Within r2SCAN+rVV10, Br-adsorbed Pd(111) (θ = 15.3 Br/nm², initially adsorbate-free surface) (0.79 nm² supercell) (remark: a rebuilt layer, which a real surface needn't reach; from a provisional projection; its electronic state is in doubt; r2SCAN+rVV10's magnetism here may be an artefact) is found to have an average ICOHP of the Br-Pd bonds for added Br coordinated to 2 Pd of -2.16 eV and a mean Br-Pd bond order (ICOBI) for added Br bonded to 2 Pd of 0.39.